Calculated properties

UAs2 (Pnma) / DFT-LDA / net spin moment 0.64 μB per atom
CoNiCu3, (11-20) film, about 7 Å thick, with Ru for the outermost Co / GGA-PBEsol / net spin moment 0.30 μB per atom
intermetallic Fe<sub>4</sub>NiAl<sub>3</sub> (Cmmm) / DFT-LDA / net spin moment 0.06 μB per atom
LiFeAl2O6 (C2/m), (010) surface, 4.2 Å film / HISS (remark: not the ground state) / net spin moment 0.30 μB per atom
Co<sub>11</sub>Pb<sub>3</sub>Si<sub>2</sub> (cobalt lead silicide) (P4/mmm) / SCAN+rVV10 / net spin moment 0.87 μB per atom
Co4Fe3Ni (P-6m2) / WC / net spin moment 1.78 μB per atom
MnFeHfSi2 (I-4m2), (100) surface, 7.4 Å film / HLE17 / net spin moment 0.99 μB per atom
FeRh2Pt (I-4m2) / GGA-PBEsol / net spin moment 0.85 μB per atom
intermetallic Sc<sub>5</sub>MnCu<sub>4</sub> (1 1 0) surface (P4/mmm), 4.5 Å thick / HISS (remark: doubtful) / net spin moment 0.30 μB per atom
perovskite manganese metatitanate / r²SCAN (remark: not the ground state) / net spin moment 1.00 μB per atom
EuCo2Si2 (I4/mmm) / r²SCAN / net spin moment 1.38 μB per atom
MnCoSe<sub>2</sub> (manganese cobalt selenide) (P-4m2), two-dimensional (2D) nanosheet, 2L / MVS / net spin moment 1.61 μB per atom